| crystal | symmetry | functional | result |
|---|---|---|---|
| ScTaFeRu | #216 | r2SCAN + SOC | m<sub>orb</sub>(Fe) for M ∥ c 0.021 μ_B; Fe orbital moment for magnetization along the a axis 0.018 μ_B |
| Co<sub>2</sub>Ni<sub>2</sub>Rh | #12 | r2SCAN + SOC | m<sub>orb</sub>(Rh) for M ∥ b 0.059 μ_B; orbital moment μ<sub>L</sub> of Co for spins parallel to [1 0 0.94] 0.087 μ_B; orbital moment μ<sub>L</sub> of Ni for spins parallel to [1 0 0.94] 0.051 μ_B; orbital moment μ<sub>L</sub> of Rh for spins parallel to [1 0 0.94] 0.056 μ_B |
| RhPd<sub>9</sub>Cu<sub>2</sub> | #123 | r2SCAN + SOC | m<sub>orb</sub>(Rh) for M ∥ c 0.108 μ_B; m<sub>orb</sub>(Cu) for M ∥ c 0.002 μ_B; Rh orbital moment for magnetization along the a axis 0.123 μ_B; Cu orbital moment for magnetization along the a axis 0.002 μ_B |
| Co2ZnB | C2/m | r2SCAN + SOC | m<sub>orb</sub>(B) for M ∥ b -0.001 μ_B; orbital moment μ<sub>L</sub> of B for spins parallel to [0.53 0 1] -0.002 μ_B |
| HfTiMnCo | P4mm | r2SCAN + SOC | orbital magnetic moment of manganese with spins along [110] 0.000 μ_B; orbital magnetic moment of cobalt with spins along [110] 0.045 μ_B |
| ZnV2Se4 | I41/amd | r2SCAN + SOC | m<sub>orb</sub>(Se) for M ∥ c 0.010 μ_B; Se orbital moment for magnetization along the a axis 0.008 μ_B |
| CoPd<sub>2</sub> | #12 | r2SCAN + SOC | orbital moment μ<sub>L</sub> of Co for spins parallel to [0.71 0 1] 0.083 μ_B; orbital moment μ<sub>L</sub> of Co for spins parallel to [−0.46 0 1] 0.078 μ_B |
| MnRuRhAl | #216 | r2SCAN + SOC | orbital magnetic moment of manganese with spins along [1 −1 1] 0.026 μ_B; orbital magnetic moment of ruthenium with spins along [1 −1 1] -0.025 μ_B; orbital magnetic moment of rhodium with spins along [1 −1 1] 0.001 μ_B; orbital magnetic moment of manganese with spins along [110] 0.027 μ_B |